Calculated properties

When monoclinic BiCaMnO6Sr (No. 8) is calculated with AM05, the density of states within about 0.4 eV of the Fermi level is 0.219 states/eV per atom, the spin polarisation near the Fermi level is 17.17 % and the largest spin moment on one atom is 2.721 μB.

We ran r2SCAN on monoclinic AgCo5CuNi (No. 3) and found that its density of states within about 0.4 eV of the Fermi level is 0.835 states/eV per atom, its spin polarisation near the Fermi level is -68.28 % and its largest spin moment on one atom is 2.071 μB.

When a neutral Ti-on-Co antisite (next to 10 Co and 2 Ti) in TiCo8 (I4/mmm) (27-atom cell) is calculated with r2SCAN+rVV10 (remark: doubtful), the density of states within about 0.4 eV of the Fermi level is 0.818 states/eV per atom, the spin polarisation near the Fermi level is -57.59 %, the net spin moment of the cell is 33.14 μB and the largest spin moment on one atom is 1.813 μB.

We ran PBEsol on Zn substituting for Cu in FePt6Cu (P4/mmm) (1 in 4) and found that its density of states within about 0.4 eV of the Fermi level is 0.860 states/eV per atom, its spin polarisation near the Fermi level is -8.71 %, its net spin moment of the cell is 16.25 μB and its largest spin moment on one atom is 3.231 μB.

When rhombohedral Hf2PSe2 (No. 166) is calculated with rVV10, the density of states within about 0.4 eV of the Fermi level is 0.301 states/eV per atom.

When triclinic Al23Co14Ge (No. 1) is calculated with r2SCAN, the density of states within about 0.4 eV of the Fermi level is 0.503 states/eV per atom.

When the neutral V_Ru defect in tetragonal Ge2Ru2Sc (No. 139) (25-atom cell) is calculated with BEEF-vdW, the density of states within about 0.4 eV of the Fermi level is 0.625 states/eV per atom.

When the neutral Rh_Zn defect in tetragonal CuGa2Rh4Zn (No. 123) (32-atom cell) is calculated with BEEF-vdW, the density of states within about 0.4 eV of the Fermi level is 0.735 states/eV per atom.

When the neutral V_F defect in trigonal F6Rb2Tc (No. 164) (27-atom cell) is calculated with r2SCAN+D3(BJ) (remark: doubtful: the average over energy may be far from the value at the Fermi level itself, and can even change the other way), the density of states within about 0.4 eV of the Fermi level is 0.937 states/eV per atom.

When rhombohedral S2Ta (No. 166) is calculated with HSE06, the density of states within about 0.4 eV of the Fermi level is 0.395 states/eV per atom.

When monoclinic Al4AsGa8PSb10 (No. 8) is calculated with r2SCAN, the density of states within about 0.4 eV of the Fermi level is 0.050 states/eV per atom and the energy of mixing from Ga4Al2AsSb5 and Ga4Al2PSb5 in the P3m1 structure is -0.347 meV/atom.

We ran HSE06 on the Ni_V defect in tetragonal O4TaV (No. 119) (1 in 5) and found that its density of states within about 0.4 eV of the Fermi level is 0.081 states/eV per atom, its spin polarisation near the Fermi level is 100 %, its net spin moment of the cell is 9 μB and its largest spin moment on one atom is 1.746 μB.